DFT results

optB88-vdW gives tetragonal LaNPdSi (P4/nmm, No. 129) a ΔEf of -1.2 eV atom⁻¹.

HSE06 gives orthorhombic As2Ca2PSr (Amm2, No. 38) a ΔEf of -1.2 eV atom⁻¹.

r2SCAN+rVV10 predicts that rhombohedral Hg2Mg2Te7Zn3 (R3m, No. 160) has a ΔEf of -0.5 eV atom⁻¹.

MS-PBEl predicts that tetragonal MgRh2Zn (P4/mmm, No. 123) has a ΔEf of -0.4 eV atom⁻¹.

PBEsol gives monoclinic CdMg2Se4Zn (Cm, No. 8) a ΔEf of -0.9 eV atom⁻¹.

rVV10 gives monoclinic FeGa2S4 (C2/m, No. 12) a ΔEf of -0.7 eV atom⁻¹.

r2SCAN predicts that orthorhombic-I ZrO2 (Pbca) has a ΔEf of -3.7 eV atom⁻¹. Experimentally, ZrO2 (monoclinic, P21/c) has a formation enthalpy of -262.3 kcal/mol, or -3.791 eV/atom (298 K).

r2SCAN predicts that tetragonal AgHg2InS4 (I-42m, No. 121) has a ΔEf of -0.4 eV atom⁻¹.